{"compound": "ZrAu2", "space_group": "I4/mmm", "system": "on the lattice of NbAu2", "method": "r²SCAN+SOC", "electronic DOS in a window of about ±0.2 eV centered on the Fermi energy [states/eV per atom]": 0.726}